{"compound": "a-InGaZnO4 obtained at a quenching rate of 3 K ps⁻¹", "system": "O atom (bonded to 3 In and 1 Ga; 3.06 Å from the defect) at an O vacancy (charge +2; the missing O was bonded to 2 In and 1 Zn; nearest metals In at 2.2 Å, Zn at 2.5 Å, Ga at 2.9 Å, In at 3.4 Å and Zn at 3.5 Å)", "method": "r2SCAN", "remark": "such values missed their lab check; a learned potential made the glass", "quadrupole coupling C_Q of ¹⁷O [MHz]": 2.10, "field-gradient asymmetry η": 0.85}